Calculated properties

| crystal | symmetry | system | theory | remark | result |
|---|---|---|---|---|---|
| amorphous HfO2 between Ru(0001) electrodes | - | model's 39 O atoms bonded to three Hf in the amorphous HfO2 in a stack | PBEsol on r2SCAN geometries | atoms' shifts narrowly missed their lab check; one small model of the interface; the stack has a lower, rebuilt form; the shift's zero is unsure by a few tenths of an eV | mean initial-state O 1s binding-energy shift (relative to the mean line 3 to 5.5 Å from the metal in the amorphous HfO2) -0.08 eV; lowest initial-state O 1s binding-energy shift (relative to the mean line 3 to 5.5 Å from the metal in the amorphous HfO2) -0.59 eV; highest initial-state O 1s binding-energy shift (relative to the mean line 3 to 5.5 Å from the metal in the amorphous HfO2) 0.40 eV |
| Y-doped, O-deficient tetragonal Hf0.5Zr0.5O2 (P42/nmc) with Y on 6.25% of cation sites and compensating vacancies on 1.56% of O sites | - | +2% biaxial strain relative to the polar phase's (111) plane, lowest-energy orientation for this phase, one Hf15Zr15Y2O63 SQS cell | r2SCAN meta-GGA | not checked against measurements; the tetragonal cell is distorted, and is tetragonal only on average | mean optical permittivity 4.79 |
| Cl + Ru system (two neutral atoms in free space) | - | most stable electronic state found, E = 0 for the dissociated atoms | scalar-relativistic LDA | not checked against measurements | interaction energy (0.25 Å apart) 8026.6 eV; interaction energy (0.3 Å apart) 5305.2 eV; interaction energy (0.35 Å apart) 3689.4 eV; interaction energy (0.4 Å apart) 2573.5 eV; interaction energy (0.45 Å apart) 1836.2 eV; interaction energy (0.5 Å apart) 1347.9 eV |
| tetragonal WSi2 (tungsten silicide) | I4/mmm | C11b structure, (013)[100] shear, all other stress components relaxed | r2SCAN meta-GGA | - | shear modulus (at small strain) 220 GPa |
| monoclinic HfO2 | P21/c | interstitial W, charge +1, spin 1/2, about C1 symmetry, nucleus: O with 1 W at 2.10 Å and 3 Hf at 2.10 to 2.19 Å, 2.1 Å from the atom with the most spin, mean of 2 alike | r2SCAN on HSE06 geometries | in a test radical the isotropic part was over 25% off the all-electron value | isotropic ¹⁷O hyperfine coupling a -2.49 MHz; axial ¹⁷O hyperfine coupling b (A∥ = a + 2b) -3.31 MHz |
| an extra Rh atom in amorphous Al2O3 | - | Fermi level at mid-gap | DD-PBE0 on r2SCAN geometries | not checked against measurements; a learned potential made the glass | most stable charge state 1 e |
| the gas-phase dissociation PtO(OH) → Pt(OH) + O | - | - | r2SCAN-D4//ωB97X-D3(BJ) | not checked against measurements | bond dissociation energy at 0 K 4.84 eV |
| antipolar orthorhombic (Pbca) HfO2 with Mg on 3.12% of the cation sites and compensating vacancies on 1.56% of the O sites | - | stress-free, one quasi-random Hf31MgO63 cell | r2SCAN+rVV10 | - | effective coordination number of Mg 5.9; mean bond length of Mg 2.127 Å; effective coordination number of Hf 6.8; mean bond length of Hf 2.130 Å; effective coordination number of O 3.4; mean bond length of O 2.128 Å |